W3B2 in P4/mbm by PET-OMat-S (machine-learned potential) → shear modulus (Hill average) 163.4 GPa, Young's modulus (Hill average) 419.1 GPa, elastic constant C11 525.8 GPa, elastic constant C12 189.8 GPa, elastic constant C13 237.3 GPa, elastic constant C33 502.7 GPa